Task: estimate the r2SCAN-D4/SMD//B3LYP-D4 result for the aqueous oxidation of the Si-H bond of Si(SiH3)2(OH)-H (a cluster model of silicon) by peracetic acid (3 further explicit waters, etchant at 1 mol/L, multistep oxidation) (remark: this method missed its lab check; the change with temperature is unreliable).
Answer: log10 of the per-bond transition state theory rate in s⁻¹ at 80 °C in 1 M etchant 0.2

Q: What does LC-ωPBE-D3(BJ)/SMD//B3LYP-D4 give for the aqueous cleavage of the Si-O bond of Si(OH)3-OB(OH)2 (a cluster model of borosilicate glass) by HF with H3O⁺ (3 further explicit waters, etchant at 1 mol/L, its parts already together, associative path) (remark: this method missed its lab check; the change with temperature is unreliable)?
A: The lg(k/s⁻¹) per bond from Eyring theory at 80 °C and c(preassociated etchant) = 1 mol/L is 2.1.

Task: estimate the LC-ωPBE-D3(BJ)/SMD//B3LYP-D4 result for the aqueous oxidation of the Si-H bond of Si(SiH3)(CH3)(OH)-H (a cluster model of silicon with carbon) by H2O2 (3 further explicit waters, etchant at 1 mol/L, multistep oxidation) (remark: this method missed its lab check; the change with temperature is unreliable).
Answer: log10 of the per-bond transition state theory rate in s⁻¹ at 80 °C in 1 M etchant -8.2

Q: What does DLPNO-CCSD(T)/CBS//B3LYP-D4 plus ωB97M-V/SMD solvation give for SiF₃–OSiH₃ + H₃O⁺(aq) (Si–O acid hydrolysis, SiO₂ cluster model) (3 additional explicit water molecules, 1 M etchant, associative mechanism) (remark: this method missed its lab check; the change with temperature is unreliable; probably too high, as the hydronium must stay beside the bond)?
A: The log10 of the per-bond transition state theory rate in s⁻¹ at 80 °C in 1 M etchant is -0.9 and the log10 of the per-bond transition state theory rate in s⁻¹ at 160 °C in 1 M etchant is -0.4.

Task: estimate the ωB97M-V/C-PCM//B3LYP-D4 result for HF-induced splitting of GeCl₃-OGeH₃ (GeO₂ model cluster) at its Ge–O bond with H₃O⁺ as co-reactant under aqueous conditions (associative reaction path, 1 M etchant as a preformed complex, 3 added explicit waters) (remark: this method missed its lab check; the change with temperature is unreliable).
Answer: lg(k/s⁻¹) per bond from Eyring theory at 80 °C and c(preassociated etchant) = 1 mol/L 2.3

Task: estimate the DLPNO-CCSD(T)/CBS//B3LYP-D4 plus ωB97M-V/SMD solvation result for the aqueous cleavage of the Si-C bond of Si(OH)3-CH2Cl (a cluster model of a low-k film, as made or after a plasma) by OH⁻ (3 additional explicit water molecules, 1 M etchant, associative mechanism) (remark: this method missed its lab check; the change with temperature is unreliable).
Answer: log10 of the per-bond transition state theory rate in s⁻¹ at 80 °C in 1 M etchant -1.1

Task: estimate the ωB97M-V/C-PCM//B3LYP-D4 result for the aqueous cleavage of the Si-O bond of Si(OSiH3)2(OCH3)-OSiH3 (a cluster model of SiO2) by HF with H3O⁺ (3 further explicit waters, etchant at 1 mol/L, its parts already together, associative path) (remark: this method missed its lab check; the change with temperature is unreliable).
Answer: lg(k/s⁻¹) per bond from Eyring theory at 80 °C and c(preassociated etchant) = 1 mol/L 2.1

Task: estimate the PBE0-D3(BJ)/SMD//B3LYP-D4 result for the oxidative attack of aqueous H₂O₂, together with HF, on the Ge–Si bond of the SiGe model cluster Ge(SiH₃)(OH)₂-SiH₃ (microsolvated by 3 additional waters, 1 M etchant with its components preassociated, oxidation via a stepwise route) (remark: this method missed its lab check; the change with temperature is unreliable; ωB97M-V's barriers for Ge and SiGe are far above those from measured etch rates).
Answer: lg(k/s⁻¹) per bond from Eyring theory at 80 °C and c(preassociated etchant) = 1 mol/L 2.9

Task: estimate the ωB97M-V/C-PCM//B3LYP-D4 result for Si-H bond oxidation by aqueous peracetic acid (Si cluster model Si(SiH₃)F₂-H) (extra explicit H2O: 3, etchant: 1 mol/L, reaction type: multistep oxidation) (remark: this method missed its lab check; the change with temperature is unreliable).
Answer: log10 of the per-bond transition state theory rate in s⁻¹ at 80 °C in 1 M etchant -1.3

Task: estimate the ωB97M-V/C-PCM//B3LYP-D4 result for the aqueous oxidation of the Si-Si bond of Si(OSiH3)3-SiH3 (a cluster model of silicon under its native oxide) by H2O2 (3 additional explicit water molecules, 1 M etchant, single-step oxidation) (remark: this method missed its lab check; the change with temperature is unreliable).
Answer: log10 of the per-bond transition state theory rate in s⁻¹ at 80 °C in 1 M etchant -7.2

Task: estimate the PBE0-D3(BJ)/SMD//B3LYP-D4 result for the aqueous cleavage of the Si-O bond of Si(NHSiH3)(OSiH3)(OH)-OSiH3 (a cluster model of silicon oxynitride) by acid hydrolysis with H3O⁺ (3 further explicit waters, etchant at 1 mol/L, associative path) (remark: this method missed its lab check; the change with temperature is unreliable).
Answer: log10 of the per-bond transition state theory rate in s⁻¹ at 80 °C in 1 M etchant 2.1 and log10 of the per-bond transition state theory rate in s⁻¹ at 160 °C in 1 M etchant 2.3

Q: What does DLPNO-CCSD(T)/CBS//B3LYP-D4 plus ωB97M-V/SMD solvation give for the Ge–Si oxidation reaction between HO₂⁻ and the Ge(SiH₃)(OH)₂–SiH₃ molecular cluster model of SiGe in aqueous solution (extra explicit H2O: 3, etchant: 1 mol/L, reaction type: multistep oxidation) (remark: this method missed its lab check; the change with temperature is unreliable; another path, with a much lower barrier, may be taken instead; ωB97M-V's barriers for Ge and SiGe are far above those from measured etch rates)?
A: The log10 of the per-bond transition state theory rate in s⁻¹ at 80 °C in 1 M etchant is 7.4.